First-principles data

Sr2BiScO6 (space group Fm-3m) was studied in DFT-r2SCAN, where its ⟨V_Bader⟩(Sr) equals 17.4 Å^3, its ⟨V_Bader⟩(Bi) equals 11.4 Å^3, its ⟨V_Bader⟩(Sc) equals 7.9 Å^3 and its ⟨V_Bader⟩(O) equals 14.3 Å^3. SrMnAuP (space group P4/nmm, #129) was studied in DFT-r2SCAN, where its ⟨V_Bader⟩(Sr) equals 19.0 Å^3, its ⟨V_Bader⟩(Mn) equals 12.6 Å^3, its ⟨V_Bader⟩(Au) equals 27.2 Å^3 and its ⟨V_Bader⟩(P) equals 27.8 Å^3.